Ti₄N₃ [I4/mmm, no. 139]; hybrid DFT (HSE06); theoretical band gap: 0.00 eV
Zn2SiO4 [P-3m1]; DFT-PBEsol; formation energy: -1.99 eV per atom [experiment: Zn2SiO4 (R-3): formation enthalpy = -1636.7 kJ/mol, or -2.4233 eV/atom (298 K)]
Y₂HfO₅(001) [Cmcm, no. 63], 5.4 Å thick film; DFT-PBEsol; surface energy: 1.44 J/m²
Hf₄Co₇Si₆ [Im3̄m, no. 229], Al(Co) (6-fold site), substituted fraction x = 1/14; revTPSS; density of states within about 0.4 eV of the Fermi level: 0.584 states/eV per atom
RhCu₂Al₃ [P4/mmm, no. 123], Ge(Al) (next to 6 Al, 4 Cu and 4 Rh), substituted fraction x = 1/12; vdW-DF-cx; density of states within about 0.4 eV of the Fermi level: 0.341 states/eV per atom
Ta₄FeP [P4/mcc, no. 124], Zn(Fe), substituted fraction x = 1/4; PBEsol+DMFT; largest lasting moment of a d shell in the paramagnet: 0.238 μB; largest instantaneous moment of a d shell: 1.745 μB
LaFePtB₂ [F222, no. 22]; DFT (r2SCAN) (remark: doubtful: the average over energy may be far from the value at the Fermi level itself, and can even change the other way); density of states within about 0.4 eV of the Fermi level: 0.433 states/eV per atom
Sn₄S₃Se₂Te₃ [P3m1, no. 156], neutral S(Sn) (site 2 of 4), periodic cell with 36 atoms; OFR2; density of states within about 0.4 eV of the Fermi level: 0.211 states/eV per atom
Rb2TeCl2Br4 [I4/m], (101) surface, 18.3 Å film; r²SCAN+D4; ionization potential: 6.15 eV
Hf₂IrCo₂, (100)-oriented film, ~10 Å thick, indexed on the ordered crystal's axes; DFT-PBEsol; lattice constant a: 3.393 Å; lattice constant b: 6.605 Å; mean distance to the nearest neighbour: 2.419 Å; height between the outermost atoms: 8.502 Å
KIrTe₂ [C2/m, no. 12]; DFT (r2SCAN); volume: 28.2 Å³ per atom
SrSbS₂I(110) [P2₁/m, no. 11], 8.4 Å thick film; DFT (r2SCAN); ionization potential: 6.27 eV